hexagonal Au<sub>2</sub>Pd<sub>3</sub>Sr (P6/mmm), point defect Ba<sub>Sr</sub>, 1 of 6 replaced by r2SCAN+rVV10 => DOS near E<sub>F</sub> (about ±0.4 eV) 0.531 states/eV per atom
Ni4AgIn (F-43m), Fe substituting for Ni, 1 in 16 by r2SCAN meta-GGA => DOS near E<sub>F</sub> (about ±0.4 eV) 0.846 states/eV per atom, spin polarisation near the Fermi level -39.79 %, net spin magnetic moment per cell 9.771 μ_B, largest atomic spin magnetic moment 3.089 μ_B
orthorhombic Ca<sub>5</sub>Sr<sub>3</sub> (Cmmm), point defect Hf<sub>Ca</sub> (site 2 of 3), 1 of 20 replaced by DFT (PBEsol) => DOS near E<sub>F</sub> (about ±0.4 eV) 1.364 states/eV per atom
Ni2CuAl3 (P21/m), neutral Ni vacancy (site 1 of 2), 24-atom cell by TM => DOS near E<sub>F</sub> (about ±0.4 eV) 0.307 states/eV per atom
A15 AlNb<sub>3</sub> (Pm-3n), point defect W<sub>Al</sub>, 1 of 8 replaced by HSE06 hybrid DFT => DOS near E<sub>F</sub> (about ±0.4 eV) 0.891 states/eV per atom
MnFeCo2 (I-4m2) by DFT (PBEsol) (remark: doubtful) => DOS near E<sub>F</sub> (about ±0.4 eV) 1.185 states/eV per atom, spin polarisation near the Fermi level -21.23 %, largest atomic spin magnetic moment 2.247 μ_B
tetragonal CuPt<sub>2</sub>Ti (P4/mmm) by DFT (PBEsol) => DOS near E<sub>F</sub> (about ±0.4 eV) 0.455 states/eV per atom
monoclinic Co<sub>4</sub>Hf<sub>3</sub>Ge<sub>4</sub> (C2/m), point defect W<sub>Hf</sub> (6-fold site), 1 of 9 replaced by r2SCAN+SOC => DOS near E<sub>F</sub> (about ±0.4 eV) 0.610 states/eV per atom
MgTi4S8 (R-3m), Se substituting for S (4-fold site), 12.5% Se by HSE06 hybrid DFT => DOS near E<sub>F</sub> (about ±0.4 eV) 0.352 states/eV per atom
Ti4GaGe7 (C2) by AM05 => DOS near E<sub>F</sub> (about ±0.4 eV) 0.295 states/eV per atom
rhombohedral SnZn<sub>8</sub>Au<sub>6</sub> (R-3) by DFT (PBEsol) => DOS near E<sub>F</sub> (about ±0.4 eV) 0.256 states/eV per atom
tetragonal Pd<sub>9</sub>Zr<sub>2</sub>Mg (P4/mmm), neutral point defect V<sub>Zr</sub>, 24-site supercell by r2SCAN meta-GGA => DOS near E<sub>F</sub> (about ±0.4 eV) 0.743 states/eV per atom
monoclinic WNbS<sub>3</sub>Se (P2<sub>1</sub>/m) by rVV10 => DOS near E<sub>F</sub> (about ±0.4 eV) 0.490 states/eV per atom, VRH shear modulus G 28.78 GPa, Young's modulus (Voigt–Reuss–Hill average) 73.13 GPa, ν<sub>H</sub> 0.270
monoclinic Al<sub>2</sub>Ga<sub>6</sub>N<sub>5</sub>P<sub>3</sub> (Cm), point defect Sn<sub>P</sub> (site 3 of 3), 1 of 6 replaced by HSE06 hybrid DFT (remark: doubtful: the k-mesh, or the interpolation on it, may be too coarse) => DOS near E<sub>F</sub> (about ±0.4 eV) 0.036 states/eV per atom
rhombohedral ZnCu<sub>2</sub>AgSc<sub>4</sub> (R-3m), point defect Pt<sub>Cu</sub>, 1 of 8 replaced by r2SCAN meta-GGA => DOS near E<sub>F</sub> (about ±0.4 eV) 0.735 states/eV per atom
tetragonal CuAu<sub>8</sub> (I4/mmm), neutral point defect O<sub>i</sub>, 27-site supercell by MVS => DOS near E<sub>F</sub> (about ±0.4 eV) 0.237 states/eV per atom
Ti5Ru6Al (Immm), neutral H interstitial, 24-atom cell by DFT (PBEsol) => DOS near E<sub>F</sub> (about ±0.4 eV) 0.271 states/eV per atom
rhombohedral SnAuMg<sub>4</sub> (R-3m), neutral point defect Au<sub>i</sub>, 24-site supercell by DFT-LDA => DOS near E<sub>F</sub> (about ±0.4 eV) 0.358 states/eV per atom
Fe5Co5PtNi (Imm2) by DFT (PBEsol) => DOS near E<sub>F</sub> (about ±0.4 eV) 0.848 states/eV per atom, spin polarisation near the Fermi level -56.22 %, largest atomic spin magnetic moment 2.918 μ_B
tetragonal FeMnSi<sub>4</sub> (P4/mmm) by HSE06 hybrid DFT => DOS near E<sub>F</sub> (about ±0.4 eV) 0.172 states/eV per atom, spin polarisation near the Fermi level 27.29 %, largest atomic spin magnetic moment 1.046 μ_B
Ca2Ni3AgSb4 (P-4m2), neutral Sb vacancy (site 2 of 3), 30-atom cell by MVS => DOS near E<sub>F</sub> (about ±0.4 eV) 0.532 states/eV per atom
orthorhombic InAu<sub>2</sub> (Cmc2<sub>1</sub>) by HISS => DOS near E<sub>F</sub> (about ±0.4 eV) 0.227 states/eV per atom
hexagonal Ag<sub>2</sub>V<sub>3</sub>SbS<sub>6</sub> (P-62m), neutral point defect v<sub>V</sub>, 36-site supercell by DFT-LDA => DOS near E<sub>F</sub> (about ±0.4 eV) 0.530 states/eV per atom
purple plague (Al<sub>2</sub>Au) by HSE06 hybrid DFT => DOS near E<sub>F</sub> (about ±0.4 eV) 0.264 states/eV per atom
tetragonal SnLaSe (P4/nmm), neutral point defect Sn<sub>La</sub>, 24-site supercell by DFT (PBEsol) => DOS near E<sub>F</sub> (about ±0.4 eV) 0.521 states/eV per atom
rhombohedral ZrBaP<sub>2</sub> (R-3m) by DFT-LDA (remark: doubtful: the average over energy may be far from the value at the Fermi level itself, and can even change the other way) => DOS near E<sub>F</sub> (about ±0.4 eV) 0.243 states/eV per atom
tetragonal GaPd<sub>5</sub>Y (P4/mmm) by r2SCAN meta-GGA => DOS near E<sub>F</sub> (about ±0.4 eV) 0.357 states/eV per atom
monoclinic TaHf<sub>2</sub>TiSe<sub>8</sub> (P2/m), point defect Nb<sub>Hf</sub> (site 1 of 2), 1 of 4 replaced by optB88-vdW => DOS near E<sub>F</sub> (about ±0.4 eV) 0.448 states/eV per atom
monoclinic Al<sub>6</sub>Ni<sub>2</sub>Pt<sub>3</sub>Co (C2/m), point defect Ga<sub>Al</sub> (next to 2 Co, 2 Ni and 4 Pt), 1 of 12 replaced by HSE06 hybrid DFT (remark: not the ground state) => DOS near E<sub>F</sub> (about ±0.4 eV) 0.243 states/eV per atom, spin polarisation near the Fermi level -1.59 %, net spin magnetic moment per cell 3.587 μ_B, largest atomic spin magnetic moment 1.743 μ_B
cubic AlCoIrMn (F-43m), neutral point defect V<sub>Al</sub>, 32-site supercell by DFT (PBEsol) => DOS near E<sub>F</sub> (about ±0.4 eV) 0.749 states/eV per atom, spin polarisation near the Fermi level 70.48 %, net spin magnetic moment per cell 29.27 μ_B, largest atomic spin magnetic moment 2.965 μ_B
tetragonal GaZn<sub>3</sub>Au<sub>4</sub>Ba<sub>2</sub> (P-4m2) by HSEsol => DOS near E<sub>F</sub> (about ±0.4 eV) 0.398 states/eV per atom
orthorhombic ZnLaGe (Cmcm) by r2SCAN+SOC => DOS near E<sub>F</sub> (about ±0.4 eV) 0.550 states/eV per atom